With HSE06 ΔSCF on r2SCAN+rVV10 geometries, we obtain for an I atom (bonded to Si, and to Al of the surface) of intact adsorbed SiH2I2 on bare α-Al2O3 (0001) substrate (at a coverage of 0.73/nm²) (remark: its lab check passed, but had no case like this; at best metastable, as a reacted form is lower) a binding energy E_b of the iodine 3d5/2 level with respect to the vacuum level of the surface without adsorbates (calibrated to one measured line) of 625.61 eV.